Computed values

| crystal | system | functional | remark | result |
|---|---|---|---|---|
| bare β-Ga₂O₃ (010) surface | O atom (bonded to C, and to Ga of the surface; accepting an H bond from O) of intact adsorbed hexafluoroacetylacetone (enol), coverage 0.73 per nm² | HSE06 ΔSCF on r²SCAN+rVV10 geometries | its lab check passed, but had no case like this; the surface is metastable, as it has a lower form; at best metastable, as a reacted form is lower; a bond of the surface opens | O 1s binding energy (referenced to the vacuum level of the adsorbate-free surface, calibrated to one measured line) 538.36 eV; ΔBE(O 1s) vs. the substrate peak 2.07 eV |
| hydroxylated m-HfO₂(1̄11) with terminal and bridging OH coverages of 2.3 and 2.3 nm⁻² | surface O atom (bonded to 3 Hf, and to Si of the adsorbate; 1.3 Å below the adsorbate-free surface's top heavy atom) beside the adsorbed product of the step O-Si(OEt)3* + H2O → O-Si(OH)(OEt)2* + EtOH (earlier: Si(OEt)4 binds at O-H and loses OEt as EtOH), coverage 0.76 per nm² | r²SCAN ΔSCF on r²SCAN+rVV10 geometries | its lab check passed, but had no case like this; the product may have lower forms | O 1s binding energy (referenced to the vacuum level of the adsorbate-free surface, calibrated to one measured line) 535.44 eV; ΔBE(O 1s) vs. the substrate peak 0.24 eV; initial-state component of the O 1s binding energy shift with respect to the substrate line -0.14 eV; final-state relaxation term in BE(O 1s) − BE(substrate O 1s) 0.38 eV |
| amorphous InGaZnO₄ with 6.9 OH groups/nm² | O atom (in C4H11O3Si; bonded to H and Si; accepting an H bond from O, donating an H bond to O) of the adsorbed product of the step O-Si(OEt)3* + H2O → O-Si(OH)(OEt)2* + EtOH (earlier: Si(OEt)4 binds at O-H and loses OEt as EtOH), coverage 0.86 per nm² | HSE06 ΔSCF on r²SCAN+rVV10 geometries | its lab check passed, but had no case like this; one small patch, and a learned potential made the glass; the surface is metastable, as it has a lower form; the product may have lower forms | O 1s binding energy (referenced to the vacuum level of the adsorbate-free surface, calibrated to one measured line) 536.33 eV; ΔBE(O 1s) vs. the substrate peak 1.80 eV |
| hydroxylated bixbyite In₂O₃(111) surface with 3.4 bridging OH groups per nm² | O atom (in C9H21O3Ti; bonded to C and Ti) of the adsorbed product of the step O-H* + Ti(OiPr)4 → O-Ti(OiPr)3* + iPrOH, coverage 0.56 per nm² | r²SCAN ΔSCF on r²SCAN+rVV10 geometries | its lab check passed, but had no case like this; the product may have lower forms | O 1s binding energy (referenced to the vacuum level of the adsorbate-free surface, calibrated to one measured line) 536.10 eV; ΔBE(O 1s) vs. the substrate peak 2.23 eV; initial-state component of the O 1s binding energy shift with respect to the substrate line 1.26 eV; final-state relaxation term in BE(O 1s) − BE(substrate O 1s) 0.97 eV |
| hydroxylated w-ZnO(101̄0), 3.0 OH_t + 3.0 OH_b + 3.0 H₂O per nm² | O atom (in C4H10AlO; bonded to C and Al; accepting an H bond from O) of the adsorbed product of the step O-H* + AlMe2(OiPr) → O-AlMe(OiPr)* + CH4, coverage 0.75 per nm² | PBEsol ΔSCF on r²SCAN+rVV10 geometries | its lab check passed, but had no case like this; the product may have lower forms | O 1s binding energy (referenced to the vacuum level of the adsorbate-free surface, calibrated to one measured line) 535.87 eV; ΔBE(O 1s) vs. the substrate peak 0.82 eV |
| clean m-ZrO₂(1̄11) | O atom (in C2F3O2; bonded to C, and to Zr of the surface; one of 2 alike) of reacted CF3COOH (split into C2F3O2 (on Zr) and H (on O)), coverage 0.75 per nm² | HSE06 ΔSCF on r²SCAN+rVV10 geometries | its lab check passed, but had no case like this; other products may be lower | O 1s binding energy (referenced to the vacuum level of the adsorbate-free surface, calibrated to one measured line) 537.43 eV; ΔBE(O 1s) vs. the substrate peak 2.26 eV |
| α-cristobalite SiO2(101) with 4.9 single silanols per nm² | O atom (in C4H10AlO3; bonded to H and O; donating an H bond to O) of the adsorbed product of the step O-AlEt2* + O3 → O-AlEt(CH2CH2-OOOH)* (earlier: AlEt3 monomer binds at O-H and loses Et as C2H6), coverage 0.61 per nm² | HSE06 ΔSCF on r²SCAN+rVV10 geometries | its lab check passed, but had no case like this; the product may have lower forms; less sure, as electrons probably drifted into a level that the hole pulls down | O 1s binding energy (referenced to the vacuum level of the adsorbate-free surface, calibrated to one measured line) 539.10 eV; ΔBE(O 1s) vs. the substrate peak 1.15 eV |
| clean (111) facet of bixbyite-structured Y₂O₃ | O atom (in C5HF6O2; bonded to C, and to 2 Y of the surface) of reacted hexafluoroacetylacetone (enol) (split into C5HF6O2 (on Y) and H (on O)), coverage 0.52 per nm² | HSE06 ΔSCF on r²SCAN+rVV10 geometries | its lab check passed, but had no case like this; other products may be lower; less sure, as electrons probably drifted into a level that the hole pulls down | O 1s binding energy (referenced to the vacuum level of the adsorbate-free surface, calibrated to one measured line) 537.43 eV; ΔBE(O 1s) vs. the substrate peak 3.68 eV |
| bare a-Al₂O₃ surface | surface O atom (bonded to 3 Al; 3.2 Å below the adsorbate-free surface's top heavy atom) beside reacted MeOH (split into CH3O (on Al) and H (on O)), coverage 0.90 per nm² | HSE06 ΔSCF on r²SCAN+rVV10 geometries | one small patch, and a learned potential made the glass; other products may be lower | O 1s binding energy (referenced to the vacuum level of the adsorbate-free surface, calibrated to one measured line) 537.02 eV; ΔBE(O 1s) vs. the substrate peak 0.19 eV |
| AlN(10-10), with one F on each top Al and one H on each top N | O atom (bonded to Mo; one of 2 alike) of intact adsorbed MoO2Cl2, coverage 1.08 per nm² | PBEsol ΔSCF on r²SCAN+rVV10 geometries | its lab check passed, but had no case like this | O 1s binding energy (referenced to the vacuum level of the adsorbate-free surface, calibrated to one measured line) 537.11 eV |
| (0001) face of hexagonal-phase La₂O₃ after hydroxylation, with OH at an areal density of 10.0 nm⁻² | surface O atom (bonded to 3 La, and to In of the adsorbate; 0.8 Å below the adsorbate-free surface's top heavy atom) beside the adsorbed product of the step O-H* + InMe3 → O-InMe2* + CH4, coverage 0.83 per nm² | r²SCAN ΔSCF on r²SCAN+rVV10 geometries | its lab check passed, but had no case like this; one of several forms of this termination; the surface is metastable, as it has a lower form; the product may have lower forms; a little less sure, as it converged slowly | O 1s binding energy (referenced to the vacuum level of the adsorbate-free surface, calibrated to one measured line) 532.64 eV |
| NH₂- and H-passivated Si(100)-2×1 (one of each per dimer, NH₂ lining one side of the row and H the other) | O atom (in O2Ru; bonded to Ru, and to 2 Si of the surface) of reacted RuO4 (split into ORu (on Si) and 3 × O (on Si)), coverage 0.85 per nm² | HSE06 ΔSCF on r²SCAN+rVV10 geometries | its lab check passed, but had no case like this; other products may be lower | O 1s binding energy (referenced to the vacuum level of the adsorbate-free surface, calibrated to one measured line) 535.66 eV |
| Ge(100)-(2×1), with one OH and one H on each dimer, and every OH on the same side of the row | surface O atom (bonded to H and Ge, and to Al of the adsorbate; 0.1 Å below the adsorbate-free surface's top heavy atom) beside the adsorbed product of the step O-H* + AlMe2(OiPr) → O-AlMe(OiPr)* + CH4, coverage 0.78 per nm² | PBEsol ΔSCF on r²SCAN+rVV10 geometries | its lab check passed, but had no case like this; the product may have lower forms | O 1s binding energy (referenced to the vacuum level of the adsorbate-free surface, calibrated to one measured line) 537.39 eV |
| bare Ru(0001) | O atom (bonded to C and Ru; O-C 1.27 Å, O-Ru 2.05 Å) of intact adsorbed Ru(acac)3, coverage 0.63 per nm² | PBEsol ΔSCF on r²SCAN+rVV10 geometries | its lab check passed, but had no case like this; partly dissociated, with a bond stretched by over 18%; a charge-transfer final state, so the main line may lie higher | O 1s binding energy (referenced to the Fermi level, calibrated to one measured line) 531.48 eV |
| hydroxylated anatase TiO₂(001) at a terminal OH coverage of 4.7 nm⁻² | O atom (in C4H10AlO; bonded to C and Al; accepting an H bond from O) of the adsorbed product of the step O-H* + AlMe2(OiPr) → O-AlMe(OiPr)* + CH4, coverage 0.78 per nm² | HSE06 ΔSCF on r²SCAN+rVV10 geometries | its lab check passed, but had no case like this; the real surface's full reconstruction is left out; the product may have lower forms | O 1s binding energy (referenced to the vacuum level of the adsorbate-free surface, calibrated to one measured line) 536.89 eV; ΔBE(O 1s) vs. the substrate peak 1.13 eV |
| adsorbate-free Ir(111) | O atom (in Cl2MoO; bonded to Mo, and to Ir of the surface) of the adsorbed product of the step MoO2Cl2 → MoOCl2* + O*, coverage 0.98 per nm² | PBEsol ΔSCF on r²SCAN+rVV10 geometries | its lab check passed, but had no case like this; the product may have lower forms | O 1s binding energy (referenced to the Fermi level, calibrated to one measured line) 530.53 eV |
| bare Pt(111) | O atom (in C3NiO3; bonded to C; O-C 1.16 Å; one of 2 alike) of the adsorbed product of the step Ni(CO)4 → Ni(CO)3* + CO*, coverage 0.94 per nm² | RPBE ΔSCF on r²SCAN+rVV10 geometries | its lab check passed, but had no case like this; the program warned about the relaxation's electronic state; the product may have lower forms | O 1s binding energy (referenced to the Fermi level, calibrated to one measured line) 531.39 eV |
| Mo(110), with half a layer of O in threefold hollows (2×1) | O atom (in C9H21O3Ti; bonded to C and Ti, and to Mo of the surface) of reacted Ti(OiPr)4 (split into C9H21O3Ti (on Mo and O) and C3H7O (on Mo)), coverage 0.55 per nm² | PBEsol ΔSCF on r²SCAN+rVV10 geometries | its lab check passed, but had no case like this; other products may be lower | O 1s binding energy (referenced to the Fermi level, calibrated to one measured line) 531.34 eV |
| clean Cu₂O(111) | surface O atom (bonded to 3 Cu, and to Ga of the adsorbate; 0.4 Å below the adsorbate-free surface's top heavy atom) beside reacted GaEt3 (split into C4H10Ga (on O) and C2H5CuO (with CuO from the slab, with no bond to the surface)), coverage 0.81 per nm² | HSE06 ΔSCF on r²SCAN+rVV10 geometries | its lab check passed, but had no case like this; another termination may be more stable; the surface is metastable, as it has a lower form; includes a rearrangement of the slab; other products may be lower | O 1s binding energy (referenced to the vacuum level of the adsorbate-free surface, calibrated to one measured line) 535.78 eV; ΔBE(O 1s) vs. the substrate peak 0.11 eV |